Calculated properties

formula, space group, case, method, result
SnCdCu2S3Se, "Cm, no. 8", "neutral tin-on-sulfur antisite defect (Sn_S) (site 1 of 2), 32-atom simulation cell, with respect to the elemental phases", DFT-PBEsol, formation energy E_f 2.31 eV
Na2Pd3O4, Immm, "Ga substituting for Pd (site 2 of 2), 1 in 12", PBEsol+DMFT, largest long-lived d-shell local moment in the paramagnetic state 0.314 μB; max. d-shell μ_inst 0.903 μB
(11-20)-oriented YLaS2 surface, "R-3m, no. 166", 7.9 Å thick layer, MS-PBEl, E_vac − EF 2.19 eV
TaSn4S7Se3, P3m1, "neutral S interstitial, 45-atom cell", rev-vdW-DF2, density of electronic states g(E) within roughly 0.4 eV on either side of the Fermi level 0.177 states/eV per atom
In2SnGeP4, "Fmm2, no. 42", "neutral phosphorus-site vacancy (V_P) (site 1 of 2), periodic cell with 32 atoms", DFT-r2SCAN, mean radial shift ⟨Δr⟩ of the defect's first neighbours (negative if inward) -0.236 Å; greatest distance moved by any host atom 0.537 Å
Ag2GeTe3, "Cmc21, no. 36", -, r2SCAN+D3(BJ)-ATM, cell volume per atom 30.9 Å³ per atom
BaAs2Te2Se6, "P-1, no. 2", -, DFT-PBEsol, lowest zone-centre optic mode frequency (negative when imaginary) 27.53 1/cm
InAl3P2As2, Pm, "neutral P interstitial, 32-atom cell", DFT-r2SCAN, greatest distance moved by any host atom 1.083 Å